r²SCAN predicts that MgAuZn3 [P2_1/m, monoclinic] has a colour CIELAB (L*) of 91, a colour CIELAB (a*) of -1, a colour CIELAB (b*) of 3 and a colour CIELAB (C*) of 4.

r²SCAN predicts that BaPt2Sn [Pmmn, orthorhombic] has a colour CIELAB (L*) of 79, a colour CIELAB (a*) of -2, a colour CIELAB (b*) of 16 and a colour CIELAB (C*) of 16.

r²SCAN gives YSc2MgAu4 [R-3m, rhombohedral] a colour CIELAB (L*) of 77, a colour CIELAB (a*) of 2, a colour CIELAB (b*) of 11 and a colour CIELAB (C*) of 11.

r²SCAN gives Sr2Pt4Zn3Sn [P-4m2, tetragonal] a colour CIELAB (L*) of 83, a colour CIELAB (a*) of -2, a colour CIELAB (b*) of 7 and a colour CIELAB (C*) of 8.